PET-OMAD-S (machine-learned potential) gives RhTiP (F$\bar{4}$3m) a speed of sound (longitudinal, polycrystalline) of 6.500 km/s, a transverse sound velocity v$_{t}$ of the polycrystalline aggregate of 3.153 km/s and a Debye temperature from elastic wave velocities of 424.1 K.

DFT (PBEsol) predicts that Mo$_{2}$Ba$_{4}$SO$_{7}$ (C2/m) has a speed of sound (longitudinal, polycrystalline) of 5.249 km/s, a transverse sound velocity v$_{t}$ of the polycrystalline aggregate of 2.715 km/s and a Debye temperature from elastic wave velocities of 356.2 K.

DFT (PBEsol) predicts that NiZn$_{2}$Ba$_{3}$O$_{6}$ (C2) has a speed of sound (longitudinal, polycrystalline) of 4.746 km/s, a transverse sound velocity v$_{t}$ of the polycrystalline aggregate of 2.276 km/s and a Debye temperature from elastic wave velocities of 300.4 K.

DFT (PBEsol) gives La$_{4}$Se$_{3}$S (Pm$\bar{3}$m) a speed of sound (longitudinal, polycrystalline) of 4.506 km/s, a transverse sound velocity v$_{t}$ of the polycrystalline aggregate of 2.420 km/s and a Debye temperature from elastic wave velocities of 269.5 K.